[r2SCAN meta-GGA] Zr5Ga2Bi2 [Cmce]: field gradient Vzz (Ga) = 3.75 ×10²¹ V/m², field gradient's asymmetry (Ga) = 0.19, quadrupole coupling size (Ga) = 15.5 MHz, highest NQR line (Ga) = 7.80 MHz, field gradient Vzz (Bi) = 17.1 ×10²¹ V/m², field gradient's asymmetry (Bi) = 0.51
[r2SCAN meta-GGA] U2SbO2 [I4/mmm]: resistivity times mean free path along worst axis = 197 ×10⁻¹⁶ Ω m², spin polarisation of current = 100 %